First-principles data

* rutile TiO2 with 4 Ti replaced by Ta, plus 1 Ti vacancy, per 12 formula units, lowest-energy configuration found, zero stress, space group Pm, axes of the ideal rutile cell with a ≤ b: PBEsol on r2SCAN+rVV10 geometries (remark: this method missed its lab check; the rutile cell can't hold a distortion that may lower it) optical permittivity along a 6.49, optical permittivity along b 6.51, optical permittivity along c 6.92
* amorphous InGaZnO4 (cooled at 270 K/ps), In atom (bonded to 5 O at 2.07 to 2.38 Å), defect-free, quenched sample 7: r2SCAN with semicore states (remark: such values missed their lab check, which had only other elements; a learned potential made the glass) quadrupole coupling C_Q of ¹¹⁵In 427 MHz
* FeSi-type RuSi, point defect Cl_i: DD-RSH-CAM (remark: an unsure finite-size correction; a lower state may be missing; spin-orbit coupling matters here, and is left out; a less sure level; this method missed its lab check) transition level above valence band (+1/0) 0.19 eV, transition level below conduction band (+1/0) 0.27 eV
* amorphous HfO2 film surface with an areal OH density of 6.7/nm², reaction O-H* + HfCp(NMe2)3 → O-Hf(C5H5)(NMe2)2* + HNMe2 (HfCp(NMe2)3 = (cyclopentadienyl)tris(dimethylamido)hafnium), A = 1.19 nm² per cell: rev-vdW-DF2//r2SCAN+rVV10 (remark: r2SCAN+rVV10 missed its lab check on barriers; a lower path may exist; includes a rearrangement of the surface; one patch of a glass that a learned potential made) activation barrier (from the adsorbed state) 0.02 eV